Q: What does r2SCAN give for an H atom (of a hydroxyl; nearest O at 0.985 and 1.82 Å; its O has Zn at 2.11 Å (which has 4 O), In at 2.28 Å (5 O), In at 2.46 Å (5 O)) at an O vacancy holding two H (charge +2; as one H on metal and a hydroxyl; the missing O was bonded to 1 In, 1 Ga and 2 Zn; nearest metals Zn at 1.8 Å, Zn at 2.0 Å, Ga at 2.2 Å, In at 2.9 Å and Zn at 3.3 Å) in In-Ga-Zn oxide (amorphous, 2:1:2 metal atomic ratio) (remark: such values missed their lab check, which had only other elements; a learned potential made the glass)?
A: The quadrupole coupling C_Q of ²H is 0.235 MHz and the field-gradient asymmetry η is 0.04.

Q: What does LAK on r²SCAN geometries give for an H atom (neighbours Zn at 1.70 Å (which has 3 O), Ga at 1.82 Å (4 O), Zn at 2.09 Å (3 O); nearest O at 2.44 and 2.45 Å) at an O vacancy holding two H (charge 0; as two H on metals; the missing O was bonded to 2 Ga and 1 Zn; nearest metals Ga at 1.8 Å, Zn at 1.9 Å, Ga at 2.2 Å, Zn at 3.2 Å and Ga at 3.2 Å) in amorphous GaZnO_x (Ga/Zn = 1/1) (remark: such values missed their lab check, which had only other elements; a learned potential made the glass)?
A: The quadrupole coupling C_Q of ²H is -0.044 MHz and the field-gradient asymmetry η is 0.54.

Q: What does HSE06 on r²SCAN geometries give for an H atom (of a hydroxyl; nearest O at 0.990 and 1.61 Å; its O has Zn at 2.01 Å (which has 4 O), In at 2.17 Å (5 O), Zn at 2.32 Å (5 O)) at interstitial H (charge +1; as a hydroxyl; nearest metals Zn at 2.4 Å, Zn at 2.4 Å, In at 2.5 Å, Zn at 2.8 Å and In at 2.9 Å) in In-Ga-Zn oxide (amorphous, 5:1:6 metal atomic ratio) (remark: such values missed their lab check, which had only other elements; a learned potential made the glass)?
A: The quadrupole coupling C_Q of ²H is 0.214 MHz and the field-gradient asymmetry η is 0.07.

Task: estimate the LAK on r²SCAN geometries result for an H atom (neighbours In at 1.80 Å (which has 4 O), Zn at 2.17 Å (4 O); nearest O at 2.65 and 2.98 Å) at an O vacancy holding one H (charge +1; as H on metal; the missing O was bonded to 2 In and 2 Zn; nearest metals In at 2.2 Å, Zn at 2.3 Å, Zn at 3.2 Å, In at 3.3 Å and Ga at 3.5 Å) in low-density amorphous InGaZnO4 (5.24 g/cm³) (remark: such values missed their lab check, which had only other elements; a learned potential made the glass; includes a lasting rearrangement of the glass).
Answer: quadrupole coupling C_Q of ²H 0.046 MHz and field-gradient asymmetry η 0.26